Calculated properties

Calculations on MnGe2F6 (space group P-1) with HSE06 yield a calculated band gap of 4.64 eV. With HSE06, we obtain for SrIrRhO6 (space group P-31m) (remark: doubtful: the run may have ended in a false, metastable or unconverged electronic or spin state) a net magnetic moment μ of 0.11 μB/atom. With r2SCAN, we obtain for TiPd7 (space group P-6m2) a C33 of 317.7 GPa, a C44 of 38.15 GPa, a ν_VRH of 0.372, an isotropic aggregate VP of 4.850 km s⁻¹, a transverse sound velocity vt of the polycrystalline aggregate of 2.190 km s⁻¹ and a Debye temperature from elastic constants of 298.9 K. Calculations on Cd2MgWO6 (space group P21/c) (lattice fixed to that of Ca2MgWO6) with r2SCAN yield a strong optical absorption onset E_onset at 10 μm⁻¹ of 3.415 eV, a reflectance at 589 nm of 18.02 %, a refractive index n (λ = 589 nm) of 2.475, an absorption index k at 589 nm of 0.000, a refractive index n (λ = 193 nm) of 1.614 and an absorption index k at 193 nm of 0.791. Calculations on MgRh6Pt (space group C2/m) (pressurized to 5 GPa) with rMS-RPBEl yield an electronic DOS in a window of about ±0.2 eV centered on the Fermi energy of 1.062 states/eV per atom. With HSE06, we obtain for Ta6WSi (space group Pm-3) a formation enthalpy of -0.19 eV atom⁻¹. Calculations on Mo2ReS3Se3 (space group Cm) with PBEsol (remark: doubtful: it includes the strain energy of another functional's geometry) yield a formation enthalpy of -0.62 eV atom⁻¹. With r2SCAN, we obtain for Rh2Cu7 (space group P-31m) a calculated density of 9.944 g/cc, an average distance from each atom to its closest neighbor of 2.530 angstrom, a cell parameter a of 4.465 angstrom, a unit-cell edge length c of 6.292 angstrom and a ⟨d⟩ from the Rh site to its 12 NNs of 2.591 angstrom. Calculations on C4H12Br4FeAs (space group F-43m) (+4.5% shear, axes [001] and [110]) with HSE06+D3 yield an average distance from each atom to its closest neighbor of 1.411 angstrom, a minimum first-shell coordination distance d_min of Br of 2.340 angstrom and a maximum first-shell Br–neighbour separation r_max of 2.348 angstrom. With r2SCAN, we obtain for stannite-type Cu2CdGeTe4 (+2.4% equibiaxial strain in (001), other strain components zero) a calculated band gap of 0.00 eV. Calculations on Sn2GePb (space group P-6m2) (biaxially strained by +0.8% in the (10-10) plane) with PBEsol yield an electronic DOS in a window of about ±0.2 eV centered on the Fermi energy of 0.197 states/eV per atom, a strain-induced change in total energy of 0.818 meV atom⁻¹ and an average of the two in-plane principal stresses (tension taken as positive) of 0.588 GPa. Calculations on niobium disulphide (space group C2/m) with PBEsol+DMFT yield a largest long-lived d-shell local moment in the paramagnetic state of 0.149 Bohr magnetons, a maximum equal-time d-shell moment of 1.674 Bohr magnetons and a mass enhancement m*/m of 1.115. With GAM, we obtain for ordered Sc0.4In0.2Ga0.4N (space group C2/m) a calculated band gap of 2.06 eV. With HSE06, we obtain for Pt2RuAl4 (space group R3m) a calculated band gap of 0.00 eV. Calculations on HfZrMoTiO8 (space group P222) (+1.6% uniaxial strain along [010]) with r2SCAN yield a largest single-site spin moment (m_max) of 1.191 Bohr magnetons, a strain-induced change in total energy of 2.320 meV atom⁻¹ and a uniaxial stress (+ tensile, − compressive) of 4.264 GPa. Calculations on Ti4TaAl5 (space group P4/mmm) (biaxially strained by +0.8% in the (001) plane) with PBEsol yield a volume of 16.0 Å3/atom. With HSE06, we obtain for Rh2Pd3Pt3 (space group C222) a formation enthalpy of 0.02 eV atom⁻¹. With PET-OMAD-S (machine-learned potential), we obtain for fluorite-type AuGa2 a lowest optical-branch frequency at the BZ center (negative for an imaginary mode) of 140.5 cm-1. With OFR2, we obtain for ordered VWS3.5Te0.5 (space group P3m1) a net magnetic moment μ of 0.15 μB/atom. Calculations on YRu2Li3 (space group P6/mmm) with PBEsol yield an electronic DOS in a window of about ±0.2 eV centered on the Fermi energy of 0.798 states/eV per atom, a spin polarization near EF of -9.66 %, a VRH shear modulus G of 20.40 GPa, a VRH-averaged elastic modulus E of 56.17 GPa, a C11 of 125.7 GPa and a C12 of 110.7 GPa. Calculations on C4H20B4Cl2N2O6 (space group P-1) (uniaxially strained by +0.8% along [010]) with PBEsol+D3(BJ) yield a calculated band gap of 3.75 eV. With HISS, we obtain for MnCo (space group Pnma) a volume of 9.7 Å3/atom. Calculations on ordered Al0.8In0.2P0.4Sb0.6 (space group Imm2) (uniaxially strained by +0.75% along [001]) with vdW-DF2 yield a calculated minimum vertical band gap of 0.256 eV. With PBEsol, we obtain for MoRu4Co3 (space group Cmm2) (pressurized to 4.5 GPa) an electronic DOS in a window of about ±0.2 eV centered on the Fermi energy of 1.144 states/eV per atom, a spin polarization near EF of 3.67 % and a largest single-site spin moment (m_max) of 0.493 Bohr magnetons. Calculations on Y2IrPd3 (space group R-3m) (pressurized to 4 GPa) with BEEF-vdW yield an electronic DOS in a window of about ±0.2 eV centered on the Fermi energy of 0.729 states/eV per atom. With mBJ, we obtain for BaZrSn2O7 (space group C2) an electron effective mass of 0.63 m0. With HSE06, we obtain for Pb2CdSnTe4 (space group R3m) (pressurized to 0.5 GPa) a volume of 31.8 Å3/atom. With vdW-DF-cx, we obtain for chalcopyrite CuBSe2 (-4.5% equibiaxial strain in (001), other strain components zero) a calculated minimum vertical band gap of 1.536 eV. With HSE06, we obtain for MgZn6Se5Te2 (space group R3m) (+1.6% biaxial strain in the (0001) plane, other dimensions held) a calculated band gap of 1.27 eV. With HSE06+D3, we obtain for carbon ditelluride (space group Pa-3) (remark: doubtful: two programs disagree under rev-vdW-DF2) a calculated minimum vertical band gap of 2.209 eV and a harmonic average of the effective mass of holes over crystal directions of 0.864 m0. With r2SCAN, we obtain for TaNbSi3C5 (space group P3m1) (+1% uniaxial strain along [1-100]) an electronic DOS in a window of about ±0.2 eV centered on the Fermi energy of 0.303 states/eV per atom, a strain-induced change in total energy of 1.313 meV atom⁻¹ and a uniaxial stress (+ tensile, − compressive) of 3.668 GPa. With r2SCAN, we obtain for MgSiS3 (space group C2/c) a cell parameter a of 11.87 angstrom, a b of 11.11 angstrom, a unit-cell edge length c of 6.204 angstrom, a calculated density of 2.477 g/cc, an average distance from each atom to its closest neighbor of 2.189 angstrom and an angle between the a and c axes of the conventional cell of 103.2 deg.